compound  space group  system  functional  remark  result  experiment
tetragonal chromium niobate  I-4m2  +1% biaxial strain in the (110) plane, other dimensions held  LDA+U  -  maximum local spin moment 2.966 μ_B  -
orthorhombic HfGeZr2S8  C222  -  PET-MAD-S 1.6 (machine-learned potential)  -  E_form -1.26 eV atom⁻¹  -
CoNiCuIn  F-43m  -  PBE  -  density of electronic states g(E) within roughly 0.2 eV on either side of the Fermi level 1.399 states/eV per atom; mean Fermi velocity ⟨vF⟩ 2.141 10⁵ m/s; electron spin polarization in an energy window around EF -66.79 %; maximum local spin moment 1.046 μ_B  -
cubic Ni4Al3Pt  Im-3m  -  PBEsol  -  E_form -0.59 eV atom⁻¹  -
NbMoSSe3  P3m1  -  PBEsol  -  calculated bandgap 0.00 eV  -
monoclinic W2S3Se  Cm  -  PBE  doubtful  CBM effective mass 0.50 m₀  -
tungsten disulfide  -  2D form, +1% biaxial strain in its plane  PET-MAD-S 1.6+D3(BJ) (machine-learned potential)  -  E_strain 3.675 meV/atom; average in-plane stress (tensile positive) 1.989 N/m  -
trigonal Cr3NiBi4  P-3m1  -  SevenNet-l3i5 (machine-learned potential)  -  E_form 0.27 eV atom⁻¹  -
CsCl-type PdMn  -  +3% biaxial strain in the (110) plane, other dimensions held  PBEsol  doubtful  E_strain 23.62 meV/atom  -
cubic ZrV3N4  Pm-3m  -  PBEsol  doubtful  elastic constant C11 651.4 GPa  -
LuNaSSe  I41md  +0.5% uniaxial strain along [110]  PBE  -  lattice parameter a 5.620 Å; c-axis lattice parameter 11.70 Å; volumetric mass density 5.553 g/cc; nearest-neighbor distance averaged over all atoms 2.732 Å; distance from sulfur to the closest atom in its first coordination shell 2.656 Å; maximum first-shell bond length around sulfur 2.999 Å  -
monoclinic In2GaYN4  Pm  -1% uniaxial strain along [001]  LDA  -  CBM effective mass 0.12 m₀  -
Ru2Ga3  P63/mmc  -  PW91  -  calculated bandgap 0.00 eV  -
cubic Sr2AlBiO6  Fm-3m  at 6 GPa  PBEsol  doubtful  harmonic average of the effective mass of holes over crystal directions 0.904 m₀  -
PbF4  I4/mmm  at 2 GPa  r²SCAN+D3(BJ)  doubtful  calculated Eg (direct) 2.689 eV  -
trigonal YGe2SbTe5  P3m1  -0.75% biaxial strain in the (0001) plane  HSE06@PBE  -  calculated bandgap 0.77 eV  -
PbSnO3  I4/m  -  MS2  -  harmonic average of the effective mass of holes over crystal directions 3.161 m₀  -
orthorhombic tridymite (silica)  C222_1  +3.38% shear strain between [001] and [010]  PBE  -  nearest-neighbor distance averaged over all atoms 1.631 Å; distance from oxygen to the closest atom in its first coordination shell 1.625 Å; maximum first-shell bond length around oxygen 1.638 Å  -
tetragonal Nb2SiC  P4/mmm  +2% biaxial strain in the (001) plane  MACE-MPA-0 (machine-learned potential)  -  E_strain 16.90 meV/atom; mean in-plane normal stress in the tension-positive convention 9.194 GPa  -
monoclinic chromium(III) oxychloride  P2/c  -  rev-vdW-DF2  -  volumetric mass density 3.676 g/cc; nearest-neighbor distance averaged over all atoms 2.083 Å; lattice parameter a 3.154 Å; unit-cell parameter b 7.663 Å; c-axis lattice parameter 4.945 Å; lattice parameter β (conventional cell) 128.6 deg  CrOCl (Pmmn): density = 3.5 g/cm³
trigonal GeSi3C3Sn  P3m1  at 3 GPa  rev-vdW-DF2  -  density of electronic states g(E) within roughly 0.4 eV on either side of the Fermi level 0.158 states/eV per atom  -
Al2SeS  -  2D form, on the lattice of Ga2SeS  PBEsol  without LO-TO splitting  highest-frequency Γ mode without LO–TO splitting 471 cm-1  -
monoclinic HfTi3Si2Ge2  Pm  +2% uniaxial strain along [100]  PET-OMAD-S (machine-learned potential)  -  E_strain 4.521 meV/atom; uniaxial stress σ (positive in tension) 4.516 GPa  -
corundum-type titanium(III) oxide  R-3c  -  LDA  doubtful  density of electronic states g(E) within roughly 0.2 eV on either side of the Fermi level 0.433 states/eV per atom  -